Simulation summary

With PET-OMat-S (machine-learned potential), we obtain for Pt₆ZnGa (Cmmm) (remark: doubtful: the cell and its end members may not have kept one structure) a formation energy referenced to the I4/mmm phases of Pt₃Zn and Pt₃Ga of -3.010 meV per atom.